Compound & Symmetry & Case & Method & Remark & Result \\
\hline
Si4C3Ge & Amm2 & - & vdW-DF-cx & - & density of states within about 0.4 eV of the Fermi level 0.108 states/eV per atom \\
4H-Ag & - & - & WC & - & density of states within about 0.4 eV of the Fermi level 0.284 states/eV per atom \\
Al$_{2}$Ga$_{3}$ScN$_{6}$ & P-4m2, tetragonal & neutral gallium-site vacancy (site 1 of 2), 48-atom cell, chemical potentials of the pure elements & MACE-MPA-0 (machine-learned potential) & doubtful: the cell, or its vacuum, may be too small for this result & formation energy 5.27 eV \\
Zn$_{5}$STe$_{4}$ & Cm, monoclinic & - & HSE06 hybrid DFT & - & computed widest gap near the Fermi level 1.923 eV; computed gap between filled and empty levels 1.923 eV \\
AlZn$_{2}$Y$_{2}$(100) surface & P4/mbm, tetragonal & 10.4 Å thick film & r2SCAN meta-GGA & - & density of states within about 0.2 eV of the Fermi level 0.892 states/eV per atom \\
PtAuBi2 & R-3m & - & r2SCAN meta-GGA & - & volume 24.5 Å³/atom \\
Al$_{2}$GaAs$_{3}$(10-10) surface & P6$_{3}$mc, hexagonal & 10.4 Å thick film & r²SCAN+SOC & - & electron affinity 3.85 eV \\
AuPtScMg(110) surface & F-43m, cubic & 9.2 Å thick film & r2SCAN meta-GGA & - & density of states within about 0.2 eV of the Fermi level 0.621 states/eV per atom \\
Ag$_{7}$Au$_{4}$ & P-6m2, hexagonal & - & GGA-PBEsol & - & density of states within about 0.4 eV of the Fermi level 0.285 states/eV per atom \\
Co$_{8}$NbTi$_{3}$ & Cm, monoclinic & silver-on-titanium substitution (next to 12 Co and 4 Ti), substitution level 1/9 & r2SCAN meta-GGA & - & lattice constant a 8.093 Å; lattice constant b 4.673 Å; lattice constant c 8.094 Å; mean distance from the doped site to its 16 nearest neighbours 2.779 Å; change in volume per atom 0.240 % \\
HgMnSe$_{2}$(11-20) surface & R-3m, rhombohedral & 6.7 Å thick film & GGA-PBEsol & - & surface energy 0.55 J/m2 \\
Al$_{7}$PAs$_{6}$ & Cm, monoclinic & antimony-on-phosphorus substitution, substitution level 1/5 & r2SCAN meta-GGA & - & substitution energy 1.18 eV \\
Sn$_{2}$Ti$_{3}$Zr$_{3}$Si & P-62m, hexagonal & molybdenum-on-zirconium substitution, substitution level 1/9 & GGA-PBEsol & - & substitution energy 1.44 eV \\
HgZn$_{3}$Cd$_{2}$S$_{5}$Te & P1, triclinic & - & HSE06 hybrid DFT & - & mean distance from Hg to its 4 nearest neighbours 2.631 Å \\
V10Co & C2/m & (001) surface, 11.1 Å film & r2SCAN meta-GGA & - & work function 3.96 eV \\
Zn$_{3}$Zr & Pm-3m, cubic & - & r2SCAN meta-GGA & - & lattice constant a 4.034 Å \\